Crystal; Case; Method; Remark; Lower bound for the base-10 logarithm of the ratio of uptake rates on clean, unterminated Ge versus SiO2 at 400 °C; Lower bound for the base-10 logarithm of the ratio of uptake rates on clean, unterminated Ge versus SiO2 at 500 °C; Lower bound for the base-10 logarithm of the ratio of uptake rates on clean, unterminated Ge versus SiO2 at 600 °C; Upper limit on the base-10 logarithm of the ratio of precursor uptake rates on bare germanium versus SiO2 at 400 °C; Upper limit on the base-10 logarithm of the ratio of precursor uptake rates on bare germanium versus SiO2 at 500 °C; Upper limit on the base-10 logarithm of the ratio of precursor uptake rates on bare germanium versus SiO2 at 600 °C
unpassivated Ge(100) with a p(2×2) asymmetric-dimer structure compared to a-SiO2 with 4.1 OH sites per square nanometer; initial uptake of BCl3 with no inhibitor, gas-phase precursor at a pressure of 10 Pa; transition-state theory on HSE06-D3(BJ)//r2SCAN+rVV10 (no better than guessing on published processes); "r2SCAN+rVV10 missed its lab check on sticking probabilities; first steps on ideal surfaces, not a film's selectivity; one patch of a glass that a learned potential made; the limits are for a further step that takes 1 s or no time; the slab has a lower form; this approach missed its lab check on selectivity; uptake on bare Ge may be too low"; -3.9; -4.9; -5.7; 0.8; 1.1; 1.4